According to DFT-r2SCAN, NiRhCuAl (F-43m, cubic) has an average Ni Bader charge of -0.54 e, an average Rh Bader charge of -1.48 e, an average Cu Bader charge of 0.07 e and an average Al Bader charge of 1.94 e. At the DFT-r2SCAN level, Fe5NiIr4 (P4/mmm) shows an average Fe Bader charge of 0.73 e, an average Ni Bader charge of -0.40 e and an average Ir Bader charge of -0.82 e. According to DFT-r2SCAN, K2OsCdH6 (P-3m1) has an average K Bader charge of 0.82 e, an average Os Bader charge of 0.15 e, an average Cd Bader charge of 0.60 e and an average H Bader charge of -0.40 e. At the DFT-r2SCAN level, Co5Ni2Pt (Pmmn, orthorhombic) shows an average Co Bader charge of 0.18 e, an average Ni Bader charge of -0.04 e and an average Pt Bader charge of -0.81 e.